cubic Ho1 N4 Y3 (Pm-3m)
functional: DFT (PBEsol)
calculated density: 7.129 g/cm3
mean distance to the closest neighbouring atom: 2.421 Å
unit-cell parameter a: 4.843 Å
mean bond length at the Ho site for 6-fold coordination: 2.421 Å
mean bond length at the Y site for 6-fold coordination: 2.421 Å

trigonal Al1 In1 N3 Sc1 (P3m1), (11-20) surface, 7.8 Å film
functional: DFT (PBEsol)
electron affinity (EA): 3.8 eV

HfZrO4 (Pmmn), (100) surface, 5.3 Å film
functional: BLYP
calculated band gap: 2.5 eV

monoclinic Al4 As1 P1 Sb2 (Cm)
functional: DFT (PBE)
conduction-band effective mass: 0.36 m_e